Computed values

* cubic barium rhodium phosphide (BaRhP) [#198]: r2SCAN crystal density 6.56 g/cc, atomisation energy per atom 4.75 eV atom⁻¹, total density of states (TDOS) at EF 0.27 per eV per atom
* trigonal sodium thorium phosphide (Na2ThP2) [#164]: r2SCAN crystal density 4.59 g/cc, energy relative to competing phases -38 meV per atom, atomisation energy per atom 4.02 eV atom⁻¹
* rhombohedral sodium zirconium sulfide (NaZrS2) [#166]: r2SCAN crystal density 3.73 g/cc, energy relative to competing phases 10 meV per atom, total density of states (TDOS) at EF 0.38 per eV per atom
* monoclinic potassium bismuth oxide (KBiO2) [#15]: r2SCAN+rVV10 crystal density 6.31 g/cc, energy relative to competing phases -58 meV per atom, atomisation energy per atom 3.84 eV atom⁻¹
* trigonal B1 Cl2 Hf1 Zr1 [#156]: r2SCAN+rVV10 crystal density 6.17 g/cc, energy relative to competing phases 1 meV per atom, atomisation energy per atom 5.96 eV atom⁻¹, total density of states (TDOS) at EF 0.21 per eV per atom
* monoclinic Na1 Sb1 Se2 [#15]: r2SCAN+rVV10 crystal density 4.76 g/cc, energy relative to competing phases -55 meV per atom, atomisation energy per atom 3.08 eV atom⁻¹ [lab value: Na1 Sb1 Se2 (β, NaCl type, high-temperature modification, Fm-3m): density 4.73 g/cm³ (X-ray density)]
* hexagonal As1 Pd2 Sb1 [#187]: PBEsol crystal density 9.11 g/cc, total density of states (TDOS) at EF 0.46 per eV per atom
* rhombohedral calcium magnesium tungstate [#146]: LDA crystal density 5.68 g/cc
* Ba3Pb5S8 [R-3m]: r2SCAN+rVV10 crystal density 6.19 g/cc, energy relative to competing phases 19 meV per atom, atomisation energy per atom 4.24 eV atom⁻¹
* tetragonal lithium ruthenium arsenide (LiRuAs) [#129]: r2SCAN+rVV10 crystal density 6.25 g/cc, energy relative to competing phases -41 meV per atom, atomisation energy per atom 4.35 eV atom⁻¹, total density of states (TDOS) at EF 0.31 per eV per atom
* tetragonal Ga2 Mg3 N8 Si3 [#81]: r2SCAN+rVV10 crystal density 3.97 g/cc, energy relative to competing phases 51 meV per atom, atomisation energy per atom 5.21 eV atom⁻¹
* monoclinic F6 H1 Ir1 Na2 [#12]: r2SCAN crystal density 4.81 g/cc, energy relative to competing phases 108 meV per atom, atomisation energy per atom 3.82 eV atom⁻¹
* Rb2TeS4 [C2/m]: r2SCAN+rVV10 crystal density 3.52 g/cc, energy relative to competing phases 0 meV per atom, atomisation energy per atom 3.11 eV atom⁻¹
* cubic Sc-Mg-Cu compound ScMgCu4 [#216]: PBE crystal density 6.06 g/cc, energy relative to competing phases -31 meV per atom, atomisation energy per atom 3.52 eV atom⁻¹, total density of states (TDOS) at EF 0.49 per eV per atom
* tetragonal Nb-W compound NbW3 [#123]: r2SCAN crystal density 16.36 g/cc, energy relative to competing phases 15 meV per atom, atomisation energy per atom 7.63 eV atom⁻¹, total density of states (TDOS) at EF 0.39 per eV per atom
* monoclinic Li4 N6 Si2 Sr3 [#12]: r2SCAN+rVV10 crystal density 3.81 g/cc, energy relative to competing phases 73 meV per atom, atomisation energy per atom 4.43 eV atom⁻¹
* rhombohedral nickel cobalt fluoride (NiCoF6) [#148]: r2SCAN+U crystal density 4.39 g/cc, energy relative to competing phases 28 meV per atom
* TiNiSi-type LaPtSn: r2SCAN crystal density 10.35 g/cc, energy relative to competing phases 16 meV per atom, atomisation energy per atom 5.42 eV atom⁻¹, total density of states (TDOS) at EF 0.67 per eV per atom
* LaZnAl [Imma]: r2SCAN+rVV10 crystal density 6.02 g/cc, energy relative to competing phases 15 meV per atom, atomisation energy per atom 3.68 eV atom⁻¹, total density of states (TDOS) at EF 0.54 per eV per atom
* KB3N3F [P-6]: r2SCAN crystal density 2.11 g/cc, atomisation energy per atom 6.03 eV atom⁻¹
* cubic Mg-Cu compound MgCu [#221]: r2SCAN crystal density 4.79 g/cc, total density of states (TDOS) at EF 0.278 per eV per atom
* hexagonal actinium germanide (AcGe3) [#194]: r2SCAN crystal density 7.82 g/cc, energy relative to competing phases 87 meV per atom, atomisation energy per atom 4.24 eV atom⁻¹, total density of states (TDOS) at EF 0.41 per eV per atom
* LiIr2Sn [Fm-3m]: r2SCAN crystal density 14.46 g/cc, total density of states (TDOS) at EF 0.234 per eV per atom
* tetragonal tantalum monohydride [#119]: r2SCAN crystal density 14.78 g/cc, energy relative to competing phases 12 meV per atom, atomisation energy per atom 5.34 eV atom⁻¹, total density of states (TDOS) at EF 0.20 per eV per atom [lab value: TaH (phase not stated): density 15.1 g/cm³ (298 K)]